Computed values

Formula; Case; Functional; Remark; Result
anatase TiO2 (I41/amd) doped with H on 3.12% of the O sites (1.8×10²¹ cm⁻³); neutral dopants arranged periodically, fixed undoped r2SCAN cell, without spin-orbit interaction; HSE06 on r2SCAN geometries; this method missed its lab check; "theoretical band gap change of the undoped host at the same electron concentration in a jellium background -0.060 eV; conductivity effective mass of the undoped host with an equal electron concentration in jellium 0.952 m₀; intraband plasma frequency of the pure host at equal electron doping with a homogeneous neutralizing background 1.63 eV"
BAs (space group F-43m) doped with Sn to 1.1×10²¹ cm⁻³ (3.12% substitution of B); neutral dopants arranged periodically, fixed undoped r2SCAN cell, without spin-orbit interaction; TASK on r2SCAN geometries; the same calculation in HSE06 missed its lab check; "theoretical band gap change of the undoped host at the same electron concentration in a jellium background -0.020 eV; conductivity effective mass of the undoped host with an equal electron concentration in jellium 0.347 m₀; intraband plasma frequency of the pure host at equal electron doping with a homogeneous neutralizing background 2.13 eV"
bulk AlP (F-43m) in which 3.12% of the aluminum sites are occupied by silicon (impurity density 7.6×10²⁰ cm⁻³); neutral dopants arranged periodically, fixed undoped r2SCAN cell, without spin-orbit interaction; LAK on r2SCAN geometries; the same calculation in HSE06 missed its lab check; "theoretical band gap change of the undoped host at the same electron concentration in a jellium background -0.004 eV; conductivity effective mass of the undoped host with an equal electron concentration in jellium 0.450 m₀; intraband plasma frequency of the pure host at equal electron doping with a homogeneous neutralizing background 1.53 eV"
rhombohedral (R3m) InGaZnO4 in which 4% of the Ga is replaced by Nb ([Nb] = 4.9×10²⁰ cm⁻³); crystalline, separate Ga and Zn layers, periodic dopants (q = 0, site sym. m), undoped r2SCAN cell, w/o SOC; LAK on r2SCAN geometries; the same calculation in HSE06 missed its lab check; "theoretical band gap change of the undoped host at the same electron concentration in a jellium background 0.012 eV; increase in the absorption threshold energy on adding the same number of electrons to the undoped host in jellium 1.133 eV; conductivity effective mass of the undoped host with an equal electron concentration in jellium 0.415 m₀; intraband plasma frequency of the pure host at equal electron doping with a homogeneous neutralizing background 1.81 eV"